When [Fe(C₂H₆NO)(H₂O)₄]2+ (solvent: water) (octahedral, sextet, ligand bound by 1 alcohol O and 1 amine N; ligand, in any protonation state: ethanolamine) is calculated with B3LYP-D4/C-PCM with no outer waters, the bond length from Fe to the ligand's alcohol O is 1.847 Å, the bond length from Fe to the ligand's amine N is 2.156 Å, the shortest bond length from Fe to water is 2.102 Å and the longest bond length from Fe to water is 2.152 Å.